tetragonal Pt2CdZn [P4/mmm], single-crystalline, (001) top surface, I ∥ [100], specularity parameter p = 0 at all surfaces
functional: r2SCAN + a Boltzmann size-effect model
remark: not checked against measurements; its bulk resistivity comes from a calculation that missed its lab check
square-wire resistivity at 295 K (5 nm wide): 36.3 μΩ cm
square-wire resistivity at 295 K (10 nm wide): 20.4 μΩ cm
square-wire resistivity at 295 K (20 nm wide): 12.1 μΩ cm

(101) face of alpha-cristobalite SiO2 carrying 4.9 hydroxyls per square nanometre as single silanols, surface O atom (bonded to Si, and to Mo of the adsorbate; 0.3 Å below the adsorbate-free surface's top heavy atom) beside the adsorbed product of the step O-MoCl3(OH)* + H2O → O-MoCl2(OH)2* + HCl (earlier: MoCl5 binds at O-H and loses Cl as HCl, then H2O replaces the grafted group's Cl with OH, releasing HCl), areal coverage of 0.61 per square nanometer
functional: r2SCAN ΔSCF on r2SCAN+rVV10 geometries
remark: its lab check passed, but had no case like this; the product may have lower forms
core-level O 1s binding energy (from the vacuum level of the adsorbate-free surface, calibrated to one measured line): 538.25 eV
core-level O 1s binding-energy shift (relative to the substrate's own line): 0.28 eV
initial-state part of the O 1s shift (relative to the substrate's own line): 1.34 eV
final-state (screening) part of the O 1s shift (relative to the substrate's own line): -1.06 eV